crystal & space group & system & theory & remark & result & lab value \\
\hline
Ti-Co-Zn compound Ti$_{4}$CoZn$_{3}$ & P4/mmm, no. 123 & neutral Co$_{Zn}$ (next to 8 Ti and 6 Zn), 32 atoms per supercell & r²SCAN & - & highest spin moment of any atom 1.688 μ_B & - \\
(010) Ag$_{2}$Zn$_{2}$TeO$_{6}$ surface & C2/m, no. 12 & 9.2 Å slab & DFT-LDA & - & VBM depth below vacuum 5.54 eV & - \\
La$_{2}$SeF$_{2}$Cl$_{2}$ & R$\bar{3}$m, no. 166 & 2D slab, number of layers: 1 & PET-MAD-S 1.6+D3(BJ) (machine-learned potential) & - & cleaving energy 0.30 J/m² & - \\
Ru-Cu-Al compound RuCu$_{4}$Al$_{5}$ & Cm, no. 8 & neutral Cu$_{Al}$ (next to 3 Al, 7 Cu and 1 Ru), 30 atoms per supercell & r²SCAN & - & avg. 1NN radial relaxation around the defect (+ outward, − inward) -0.026 Å; maximum change in position of a host atom 0.145 Å & - \\
Hf$_{4}$SbAs & Cmcm, no. 63 & - & SG4 & doubtful: it includes the strain energy of another functional's geometry & E$_{form}$ -0.62 eV/atom & - \\
SnGe$_{2}$SiSe$_{8}$ & P$\bar{4}$, no. 81 & Te$_{Se}$ (next to 1 Ge and 1 Si), 1 in every 16 substituted & HSE & - & calculated widest band gap in the vicinity of the Fermi level 2.481 eV; calculated energy separation between the highest filled and lowest empty states 2.481 eV & - \\
Sc$_{2}$SiO$_{5}$ & I4$_{1}$/amd, no. 141 & neutral V$_{Si}$, 32-atom supercell, elemental reference states & HSE & doubtful: it includes the strain energy of another functional's geometry & E$_{f}$ 16.10 eV & - \\
ilmenite-type ZnGeO$_{3}$ & R$\bar{3}$, no. 148 & Ta$_{Zn}$, with 25% tantalum & WC & - & calculated widest band gap in the vicinity of the Fermi level 1.006 eV; calculated energy separation between the highest filled and lowest empty states 0.000 eV & - \\
Ru2CoNi2Al3 & R3m & (11-20) surface, 8.2 Å film & HSE & doubtful: it includes the strain energy of another functional's geometry & γ$_{surf}$ 2.08 J/m² & - \\
A15 V$_{3}$Sn & - & Rh$_{Sn}$, with 12.5% rhodium & HISS & - & density of states N(E) averaged over approximately E$_{F}$ ± 0.4 eV 0.707 states/eV per atom & - \\
indium tin molybdenum oxide (In$_{2}$SnMoO$_{8}$) & Cmmm, no. 65 & - & WC & - & E$_{form}$ -1.66 eV/atom & - \\
InGa2PSb2 & Cm & (010) surface, 6.4 Å film & GGA-PBEsol & - & electron affinity 4.68 eV & - \\
La3In2Ga & P-3m1 & - & HSE & doubtful: it includes the strain energy of another functional's geometry & E$_{form}$ -0.62 eV/atom & - \\
Ti-Nb-Mo-Al compound TiNb$_{2}$Mo$_{4}$Al & R$\bar{3}$m, no. 166 & - & GGA-PBEsol & - & a 4.473 Å; cell length c 21.79 Å & - \\
Ta10Ge7 & P-31m & (10-11) surface, 8.4 Å film & optB88-vdW & doubtful: it includes the strain energy of another functional's geometry & γ$_{surf}$ 1.82 J/m² & - \\
B$_{2}$PSb & R3m, no. 160 & - & r²SCAN & - & volume 14.8 Å³/atom & - \\
cadmium mercury zinc selenide (Cd$_{3}$Hg$_{3}$Zn$_{2}$Se$_{8}$) & Cmm2, no. 35 & neutral V$_{Hg}$ (site 1 of 2), 32 atoms per supercell & r²SCAN & - & avg. 1NN radial relaxation around the defect (+ outward, − inward) -0.217 Å; maximum change in position of a host atom 0.234 Å & - \\
V-Mn-Ga compound V$_{5}$Mn$_{6}$Ga & C2/m, no. 12 & - & BLYP & doubtful & density of states N(E) averaged over approximately E$_{F}$ ± 0.4 eV 0.757 states/eV per atom; near-E$_{F}$ spin polarization -12.32 %; highest spin moment of any atom 1.709 μ_B & - \\
L12 NbRh$_{3}$ & - & Na$_{Nb}$, with 25% sodium & SCAN & - & density of states N(E) averaged over approximately E$_{F}$ ± 0.4 eV 0.805 states/eV per atom & - \\
Sr-Ir-Zn compound SrIr$_{5}$Zn$_{7}$ & C2, no. 5 & Au$_{Zn}$ (next to 5 Ir, 1 Sr and 4 Zn), 1 in every 14 substituted & HSE & - & density of states N(E) averaged over approximately E$_{F}$ ± 0.4 eV 0.386 states/eV per atom & - \\
platinum gallium phosphide (Pt$_{5}$GaP) & P4/mmm, no. 123 & neutral Pt$_{i}$, 28 atoms per supercell & HSE & - & density of states N(E) averaged over approximately E$_{F}$ ± 0.4 eV 0.230 states/eV per atom & - \\
In2Pd4SnSbBi2 & Cm & - & HSE & - & calculated bandgap 0.00 eV & - \\
Pt-Cu-Ag compound Pt$_{4}$CuAg & I$\bar{4}$m2, no. 119 & - & HSE & doubtful: it includes the strain energy of another functional's geometry & mixing energy relative to Pt$_{2}$Ag and Pt$_{2}$Cu in the Fd$\bar{3}$m structure 3.504 meV per atom & - \\
nickel boride (Ni$_{3}$B) & I$\bar{4}$2m, no. 121 & - & GGA-PBEsol & - & E$_{form}$ -0.26 eV/atom & Ni3B (orthorhombic, Pnma): formation enthalpy = -88.9 kJ/mol, or -0.23 eV/atom (298 K) \\